According to PET-OMat-S (machine-learned potential), Sc3CoGa3Ge2 in P-62m has a heat of formation of -0.7 eV per atom. Measurements on LaCoO3 (phase not stated) find a saturation moment per atom of 0.14 μB (film, 10 K, epitaxially strained on LSAT(111)). At the BLYP level, cubic LaCoO3 in Pm-3m (remark: doubtful) shows a total magnetic moment per atom of 0.3 μ_B/atom. According to DFT (PBEsol), intermetallic Mn₃FeAl₄ in P4/mmm, #123 (-1.5% [001] uniaxial strain) has an a of 2.848 Å, a unit-cell edge length c of 12.01 Å, a density of 5.602 g/cm^3, an average nearest-neighbour interatomic distance of 2.494 Å, a distance from iron to the closest atom in its first coordination shell of 2.431 Å and a longest Fe–neighbour distance in the first coordination sphere of 2.431 Å. At the rVV10 level, C₂₂I₁₄ in C2/m, #12 shows a lowest optical-branch frequency at the BZ center (negative for an imaginary mode) of -28.04 1/cm. At the SCAN+rVV10 level, In₂Al₅As₆P in R3m, #160 (remark: doubtful: it includes the strain energy of another functional's geometry) shows a heat of formation of -0.5 eV per atom. At the r2SCAN meta-GGA level, intermetallic CrCo₄ in I4/m, #87 (remark: doubtful) shows a DOS within ~0.2 eV of EF of 1.067 states/eV per atom, a spin polarisation near the Fermi level of -59.22 % and a largest atomic spin magnetic moment of 1.857 Bohr magnetons. According to OFR2, Y2Pd5PtSi in Cm has a DOS within ~0.2 eV of EF of 0.324 states/eV per atom. According to mBEEF, C₁₄H₄S₁₂ in P2₁, #4 (-2.4% [100] uniaxial strain) has a theoretical E_gap of 1.7 eV. At the r2SCAN meta-GGA level, Rb₂N₂F in C2/m, #12 shows a mean atomic volume of 21 A^3/atom. According to r2SCAN meta-GGA, intermetallic LaCo₂ in Fd3̄m, #227 (spins antiparallel between neighbouring (001) planes) has a DOS within ~0.2 eV of EF of 0.831 states/eV per atom and a largest atomic spin magnetic moment of 0.967 Bohr magnetons. According to HSE06+D3, ordered GaI₀.₅Br₀.₅ in C2/m, #12 ((001)-plane biaxial strain: -0.8%) has a longest Br–neighbour distance in the first coordination sphere of 2.557 Å and a perpendicular strain ε⊥ along the (001) normal of 0.697 %. According to r2SCAN meta-GGA, ordered GaSe₀.₇₅S₀.₂₅ in P6₃mc, #186 (-2.4% [11̄00] uniaxial strain) has a hole effective mass mh* harmonically averaged over directions of 0.371 m₀. At the DFT (PBEsol) level, intermetallic GdNiPd₃In in R3m, #160 shows a total magnetic moment per atom of 1.2 μ_B/atom. According to PET-OMAD-S+D3(BJ) (machine-learned potential), AlOBr in Pmmn has a mean atomic volume of 16 A^3/atom. According to PET-OMat-S (machine-learned potential), MgHf4InC2 in P-6m2 has a single-crystal elastic constant C44 of 42.19 GPa, a Poisson's ratio (Hill) of 0.251, a longitudinal sound velocity vl (polycrystalline) of 4.427 km s⁻¹, a vt (polycrystal) of 2.551 km s⁻¹ and a ΘD (elastic) of 321.8 K. According to DFT (PBEsol), ordered Ti₂Sn₀.₅Si₀.₅C in P6̄m2, #187 (+0.5% [112̄0] uniaxial strain) has a theoretical E_gap of 0.0 eV. At the MS1 level, intermetallic Au₂NiIn in I4/mmm, #139 shows a mean atomic volume of 16 A^3/atom. At the HSE06 hybrid DFT level, rock-salt NpN (remark: doubtful) shows a mean atomic volume of 15 A^3/atom. At the DFT (PBEsol) level, Al₃P₂As in P3m1, #156 (under an applied pressure of 4 GPa) shows a volume change of -4.365 %. At the DFT-LDA level, orthorhombic perovskite KNbO₃ (+3% shear, axes [001] and [100]) (remark: doubtful: the cells may differ in a second way, such as a distortion that only some of them made, so their differences needn't come from the stated change) shows a theoretical E_gap of 2.2 eV. At the rigid-ion Morse (force field) level, LiNbO3-type ZnTiO₃ in R3c, #161 (+2.4% [0001] uniaxial strain) shows a mean atomic volume of 10 A^3/atom. According to MS0, SnPt₂S₂Se₄ in P3̄m1, #164 (remark: doubtful: it includes the strain energy of another functional's geometry) has a heat of formation of -0.4 eV per atom. At the HSE06 hybrid DFT level, Hf2TaTiCr8 in P-4m2 shows a DOS within ~0.4 eV of EF of 0.378 states/eV per atom. At the DFT (PBEsol) level, intermetallic NbAg₃ in Fm3̄m, #225 shows a DOS within ~0.2 eV of EF of 0.434 states/eV per atom, a Fermi-surface average of vF of 3.977 10⁵ m/s, a GH of 38.55 GPa, a polycrystalline Young's modulus (Hill) of 106.5 GPa, a single-crystal elastic constant C11 of 160.4 GPa and a single-crystal elastic constant C12 of 145.5 GPa. At the MGGAC level, tetragonal CHN (under an applied pressure of 1 GPa) shows an electron effective mass of 0.97 m₀. According to DFT (PBEsol), cesium lithium lanthanum iodide (Cs₂LiLaI₆) in Fm3̄m, #225 has an electron effective mass of 1.30 m₀. According to HSE06 hybrid DFT, intermetallic PdPt₃In₄ in Im3̄m, #229 has a theoretical E_gap of 0.0 eV. At the DFT (PBEsol) level, intermetallic Rh₃Ni₇ in C2/m, #12 ((100)-plane biaxial strain: +1%) shows a mean atomic volume of 12 A^3/atom. At the DFT (PBEsol) level, HfNiAgAl in F-43m shows a mean atomic volume of 15 A^3/atom. At the r2SCAN meta-GGA level, intermetallic Ca₂MgAu₄Ga₃ in P4̄m2, #115 shows a heat of formation of -0.6 eV per atom. At the BEEF-vdW level, Sb4TeSe3Cl4 in P3m1 shows a theoretical minimum direct band gap of 1.234 eV. At the PET-OMat-S+D3(BJ) (machine-learned potential) level, C6H3Cl2NO2 in P21/m (at 2 GPa) (remark: without LO-TO splitting) shows a highest phonon wavenumber at q = 0 (without LO–TO splitting) of 3187 1/cm.